Calculated properties

Compound & Symmetry & Theory & Result \\
\hline
SmOs2B2 & Fddd, orthorhombic & r2SCAN & ε2^inter(3 eV) 13; ε2^inter(5 eV) 9.4 \\
AsSeCl & P2_1/c, monoclinic & r2SCAN+rVV10 shifted to the HSE06 gap & refractive index extrapolated to infinite wavelength 2.57; high-frequency dielectric constant ε∞ 6.62; optical constant n at 589 nm 2.80; long-wavelength birefringence 0.240; birefringence value (Δn) at λ = 589 nm 0.403; direct-transition absorption onset at α = 1 × 10⁴ cm⁻¹ 2.35 eV \\
CaMgCu2Ge2 & P-3m1 & r2SCAN & real part of the relative permittivity at 633 nm 0.19; imaginary permittivity ε″ at 633 nm 6.6 \\
Hf2PdP2 & P6_3/mmc, hexagonal & r2SCAN & electronic density of states at the Fermi level N(EF) 0.18 per eV per atom \\